Crystal & Space group & Theory & Result \\
\hline
C18H14F4I2N4 & C2/m & r²SCAN+rVV10 shifted to the HSE06 gap & RI (long-wavelength limit) 1.83; high-frequency dielectric constant 3.36; refractive index n (λ = 589 nm) 1.89; zero-frequency electronic birefringence Δn(0) 0.450; refractive-index anisotropy at 589 nm 0.508; νd 21 \\
rhombohedral Sc2CBr2 & R-3m, rhombohedral & r²SCAN+rVV10 shifted to the HSE06 gap & RI (long-wavelength limit) 2.67; high-frequency dielectric constant 7.12; refractive index n (λ = 589 nm) 3.60; zero-frequency electronic birefringence Δn(0) 0.255; refractive-index anisotropy at 589 nm 1.193; direct optical absorption onset E_onset at 1 μm⁻¹ 2.01 eV \\
orthorhombic Pb2HgNpO8 & Cmmm, orthorhombic & r²SCAN shifted to the HSE06 gap & RI (long-wavelength limit) 2.40; high-frequency dielectric constant 5.76; refractive index n (λ = 589 nm) 2.70; zero-frequency electronic birefringence Δn(0) 0.201; refractive-index anisotropy at 589 nm 0.512; direct optical absorption onset E_onset at 1 μm⁻¹ 2.24 eV \\
orthorhombic Ba2CdAsP & Cmc21, orthorhombic & r²SCAN+rVV10 shifted to the HSE06 gap & RI (long-wavelength limit) 2.99; high-frequency dielectric constant 8.96; refractive index n (λ = 589 nm) 3.64; zero-frequency electronic birefringence Δn(0) 0.006; refractive-index anisotropy at 589 nm 0.259; direct optical absorption onset E_onset at 1 μm⁻¹ 1.49 eV \\